Calculated properties

formula & system & theory & remark & infrared intensity lost (per cell, as that of one line of the same height) [km/mol] \\
\hline
SiO$_{2}$(101) (α-cristobalite, 4.9 single silanols/nm²) & loss peak (mostly the antisymmetric Si-O stretch of O bonded to two Si) in the infrared difference spectrum (after less before, reacting groups only, field normal to the surface, 20 cm-1 line width) of the step O-SiMe3* + HfCl4 → O-HfCl3* + SiMe3Cl (earlier: SiMe3(NMe2) binds at O-H and loses NMe2 as HNMe2), slab model with a cell area of 1.6 nm² & r2SCAN+rVV10 & not checked against measurements; the product may have lower forms & 350 \\